Calculations on the reaction O-SiHMe(OEt)* + O3 → O-SiH(OEt)(OOOMe)* (oxidant's insertion; following O-H* + SiHMe(OEt)2 → O-SiHMe(OEt)* + EtOH; the grafted Si is bonded to one O of the surface) on α-cristobalite SiO₂(101) with single silanols (one OH per surface Si) at 4.9 per nm² (1.63 nm² cell) with r²SCAN+rVV10 (remark: not checked against measurements; a lower path may exist; one determinant describes ozone poorly) yield a barrier height referenced to the adsorbed state of 0.77 eV, a transition-state energy relative to the separated reactants of 0.46 eV, an Ea,rev of 3.39 eV and a max(Ej − Ei) over all states i and later states j of the reaction path of 0.77 eV.